Calculated properties

Compound & Case & Functional & Result \\
\hline
wurtzite GaN with Lu on 16.7% of the cation sites & (0001) film at -2% biaxial strain, one quasi-random Ga40Lu8N48 cell & r2SCAN+rVV10 & effective coordination number of Ga 4.0; mean bond length at Ga sites 1.940 Å; effective coordination number of Lu 4.0; mean bond length at Lu sites 2.137 Å; effective coordination number of N 3.8; mean bond length at N sites 1.958 Å \\
wurtzite Ga0.75Sc0.25N with B on 2.08% of the cation sites & stress-free, one quasi-random Ga35Sc12BN48 cell & r2SCAN+rVV10 & effective coordination number of Ga 4.0; mean bond length at Ga sites 1.954 Å; effective coordination number of Sc 4.0; mean bond length at Sc sites 2.075 Å; effective coordination number of B 3.9; mean bond length at B sites 1.655 Å \\
hafnium-doped zinc blende GaN, 18.8% of cation sites, with vacancy compensation on 6.25% of cation sites & zero stress, one Ga$_{36}$Hf$_9$N$_{48}$ special quasirandom structure (SQS) & r2SCAN+rVV10 & effective coordination number of Ga 3.9; mean bond length at Ga sites 1.950 Å; effective coordination number of Hf 3.9; mean bond length at Hf sites 2.043 Å; effective coordination number of N 3.7; mean bond length at N sites 1.965 Å \\
polar orthorhombic (Pca21) ZrO2 with Ga on 12.5% of the cation sites and F on 6.25% of the anion sites & stress-free, one quasi-random Zr28Ga4O60F4 cell & r2SCAN+rVV10 & effective coordination number of Ga 5.0; mean bond length at Ga sites 1.972 Å; effective coordination number of Zr 6.4; mean bond length at Zr sites 2.131 Å; effective coordination number of O 3.2; mean bond length at O sites 2.108 Å \\